HfO₂(001) (monoclinic, clean surface), surface Hf atom (bonded to 4 O, and to Cl of the adsorbate; 0.8 Å below the adsorbate-free surface's top heavy atom) beside intact adsorbed AlMe2Cl, at a coverage of 0.95/nm² by HSE06 ΔSCF on r2SCAN+rVV10 geometries (remark: its lab check passed, but had no case like this; the surface is metastable, as it has a lower form; a bond of the surface opens; less sure for a transition metal in a compound) → Hf 4f7/2 BE shift from the substrate signal 0.04 eV